First-principles data

Crystal & Space group & Method & p-type Fermi surface complexity factor calculated with the HSE06 hybrid functional & HSE06 hole effective mass along the lightest direction [m0] & Largest principal hole effective mass (HSE06) [m0] & Smallest HSE06-calculated vertical energy distance from the hole band to the next band near the VB edge [eV] & Assured Nv*K* for holes (HSE06) & Assured hole density-of-states effective mass (HSE06) [m0] \\
\hline
ordered CdTe0.25S0.75 & P-43m & HSE06 & 1.8 & 0.81 & 0.81 & 0.00 & 1.8 & 1.20 \\
BeGeAs2 & I-42d & HSE06 & 1.3 & 0.33 & 0.37 & 0.03 & 1.3 & 0.40 \\